Simulation summary

Task: estimate the PET-OMAD-S (machine-learned potential) result for Ge7Si in P-4m2, #115 (+1% [100] uniaxial strain) (remark: without LO-TO splitting).
Answer: highest zone-center phonon 377 cm⁻¹

Task: estimate the r2SCAN+rVV10 result for Si2H2Cl4 in P21/c, #14.
Answer: volume 22.6 Å³ per atom

Q: What does DFT-PBEsol give for Al2In3Sb2As3 in Imm2, #44 (biaxial ε∥ = +2%, (010) plane)?
A: The energy relative to the unstrained cell is 7.231 meV/atom and the mean in-plane stress, positive in tension is 2.016 GPa.

Task: estimate the SevenNet-0 (machine-learned potential) result for FeErC2 in Amm2, #38.
Answer: volume 12.0 Å³ per atom

Task: estimate the DFT-HSE06 result for PtPd2V3 in P4/mmm, #123.
Answer: lowest optical phonon at the zone centre (negative if imaginary) 74.55 cm⁻¹

Task: estimate the HSEsol result for C12H8N2O4 in P-1, #2 (at 1 gigapascals).
Answer: computed band gap 3.36 eV

Q: What does SCAN give for AuScSr2O6 in Fm-3m, #225 (at 6 gigapascals) (remark: doubtful)?
A: The hole mass (harmonic mean over directions) is 2.193 m_e.

Q: What does DD-r2SCANH give for AlScLu2O6 in C2/m, #12 (+1.5% [010] uniaxial strain)?
A: The computed smallest direct gap is 6.619 eV.